Computed values

Task: estimate the rev-vdW-DF2 result for HfSnPt2S8 (space group #12).
Answer: hole effective mass mh* harmonically averaged over directions 0.612 mₑ

Task: estimate the GGA-PBEsol result for MgZn3O4 (space group Pm).
Answer: hole effective mass mh* harmonically averaged over directions 0.663 mₑ

Q: What does GGA-PBEsol give for Al4PSbAs2 (space group I-4)?
A: The hole effective mass mh* harmonically averaged over directions is 0.245 mₑ, the GH is 37.47 GPa, the Hill Young's modulus EH is 95.36 GPa, the frequency of the highest optical mode at Γ in the computed cell is 390.2 cm-1, the mixing energy relative to Al4PAs3 and Al4PSb3 in the I-42m structure is 17.81 meV atom⁻¹ and the Poisson's ratio (Hill) is 0.273.

Task: estimate the rVV10 result for ordered Hf0.5Zr0.5Br4 (space group #3) (remark: doubtful).
Answer: hole effective mass mh* harmonically averaged over directions 1.213 mₑ

Task: estimate the r²SCAN result for MoSeTe (space group #160).
Answer: hole effective mass mh* harmonically averaged over directions 0.985 mₑ

Q: What does r²SCAN give for ordered Mg0.5Cd0.5F2 (space group #123)?
A: The hole effective mass mh* harmonically averaged over directions is 2.042 mₑ.

Q: What does r²SCAN give for Mg3Se2S (space group Cmc21)?
A: The hole effective mass mh* harmonically averaged over directions is 0.685 mₑ.

Task: estimate the vdW-DF-cx result for scandium sesquitelluride (space group #166) (remark: doubtful: the gap is so narrow that the bands may be inverted).
Answer: hole effective mass mh* harmonically averaged over directions 0.213 mₑ

Q: What does rev-vdW-DF2 give for ordered WSe0.5Te1.5 (space group #12)?
A: The hole effective mass mh* harmonically averaged over directions is 1.619 mₑ.

Q: What does r²SCAN give for ordered In0.8Al0.2Sb (space group #8)?
A: The hole effective mass mh* harmonically averaged over directions is 0.066 mₑ.

Task: estimate the r2SCAN+D3(BJ) result for a 2D form of 2H-WSSe (3-layer).
Answer: hole effective mass mh* harmonically averaged over directions 1.099 mₑ

Task: estimate the GGA-PBEsol result for Hf3ZrSi4C8 (space group #8).
Answer: hole effective mass mh* harmonically averaged over directions 1.506 mₑ and mixing energy relative to HfSiC2 and ZrSiC2 in the Cm structure -3.488 meV atom⁻¹

Task: estimate the rev-vdW-DF2 result for ScAgP2S6 (space group P-31c).
Answer: hole effective mass mh* harmonically averaged over directions 2.096 mₑ

Q: What does GGA-PBE give for GeSiN2O (space group Cc) (remark: doubtful)?
A: The hole effective mass mh* harmonically averaged over directions is 4.873 mₑ.

Q: What does r²SCAN give for HfTiGeSiO8 (space group Pm)?
A: The hole effective mass mh* harmonically averaged over directions is 1.745 mₑ and the mixing energy relative to HfGe2SiO8 and HfTi2SiO8 in the Pm structure is -2.054 meV atom⁻¹.

Q: What does GGA-PBEsol give for ordered BaI0.25Cl1.75 (space group #6) (remark: doubtful)?
A: The hole effective mass mh* harmonically averaged over directions is 1.517 mₑ.

Task: estimate the GGA-PBE result for In4AlGaP4As2 (space group #8).
Answer: hole effective mass mh* harmonically averaged over directions 0.096 mₑ and mixing energy relative to In2GaP2As and In2AlP2As in the Cm structure -2.580 meV atom⁻¹

Q: What does r²SCAN give for ordered Sc0.75Al0.25N (space group #12)?
A: The hole effective mass mh* harmonically averaged over directions is 0.387 mₑ.

Task: estimate the PBE+D3(BJ) result for Zr2SnPtS8 (space group #12).
Answer: hole effective mass mh* harmonically averaged over directions 0.523 mₑ

Q: What does r²SCAN give for B4P3N (space group P-43m)?
A: The hole effective mass mh* harmonically averaged over directions is 0.268 mₑ and the mixing energy relative to BN and BP in the F-43m structure is 367.6 meV atom⁻¹.

Task: estimate the GGA-PBEsol result for Rb3B2Ta3O12 (space group #189) (remark: doubtful).
Answer: hole effective mass mh* harmonically averaged over directions 3.066 mₑ

Task: estimate the GGA-PBEsol result for Al2AsSb (space group Pmm2).
Answer: hole effective mass mh* harmonically averaged over directions 0.288 mₑ, GH 33.27 GPa, Hill Young's modulus EH 84.55 GPa, Poisson's ratio (Hill) 0.271, estimated Vickers hardness (empirical correlation) 5.025 GPa and polycrystalline longitudinal elastic wave velocity vl 5.137 km/s

Task: estimate the RPBE result for CdInAlO4 (space group #160).
Answer: hole effective mass mh* harmonically averaged over directions 2.812 mₑ

Q: What does r²SCAN give for BaCa3Zr4O12 (space group P-42m) (remark: doubtful)?
A: The hole effective mass mh* harmonically averaged over directions is 1.112 mₑ.